PtWSe3 (P312) by r2SCAN+rVV10 => formation energy from the elements -0.5 eV/atom
Y$_{2}$NiSnSe$_{6}$ (P2$_{1}$/c) by r2SCAN+rVV10 => formation energy from the elements -1.2 eV/atom